clean Ru(0001), surface Ru atom (bonded to H and 9 Ru; level with the adsorbate-free surface's top heavy atom; one of 4 alike) beside reacted Ru(EtCp)2 (split into C14H16Ru (on Ru) and 2 × H (on Ru)), θ = 0.99 nm⁻² / PBEsol ΔSCF on r2SCAN+rVV10 geometries (remark: its lab check passed, but had no case like this; other products may be lower) / Ru 3d5/2 core-level binding energy relative to EF (calibrated against one experimental peak) 279.66 eV / EB(Ru 3d5/2) − EB(substrate Ru 3d5/2) -0.33 eV
bare RuAl(110), surface Ru atom (bonded to H, 6 Al and 4 Ru; level with the adsorbate-free surface's top heavy atom) beside reacted HCl (split into Cl (on Al and Ru) and H (on Ru)), coverage 1.00 per nm² / r2SCAN ΔSCF on r2SCAN+rVV10 geometries (remark: its lab check passed, but had no case like this; its calibration, in a metal, may not carry over; other products may be lower) / Ru 3d5/2 core-level binding energy relative to EF (calibrated against one experimental peak) 278.60 eV